Simulation summary

## protonolysis reaction Sn(NH2)3Cl(g) + NH3(g) → Sn(NH2)4(g) + HCl(g)
collision-limit rate theory on CCSD(T)//ωB97X-D3(BJ) results
remark: the same calculation in ωB97M-V missed its lab check on rates; no saddle was found, and the real rate may be far lower
log10 of an upper bound on the rate constant in cm³ molecule⁻¹ s⁻¹ (100 °C, high-pressure limit): -22.4
log10 of an upper bound on the rate constant in cm³ molecule⁻¹ s⁻¹ (200 °C, high-pressure limit): -19.7
log10 of an upper bound on the rate constant in cm³ molecule⁻¹ s⁻¹ (300 °C, high-pressure limit): -17.9
log10 of an upper bound on the rate constant in cm³ molecule⁻¹ s⁻¹ (400 °C, high-pressure limit): -16.6